{"compound": "K₂CeCu₂S₄", "space_group": "C2/m", "method": "PBEsol", "formation enthalpy [eV per atom]": -1.2}